First-principles data

We ran r2SCAN on La4Ni2Hg3 (P2/m) and found that its reflectance at 450 nm is 49 %, its reflectance at 550 nm is 57 %, its reflectance at 633 nm is 58 % and its reflectance at 650 nm is 58 %.

We ran r2SCAN on Rb2PbPdF6 (Fm-3m) and found that its magnetic moment per atom is 0.0 μ_B/atom.

We ran r²SCAN+rVV10 on Cs2CaAg2(SCN)6·2H2O (P21/c) and found that its mean H Bader volume is 1.9 Å^3 and its mean S Bader volume is 28.3 Å^3.

We ran HSE06 on Ba2MgZnSb4 (I-4m2) and found that its calculated band gap is 0.0 eV.